PBEsol gives LiTiRhPb [F4̄3m] (uniaxially strained by -0.5% along [001]) a total (electronic + ionic) dielectric constant of 36.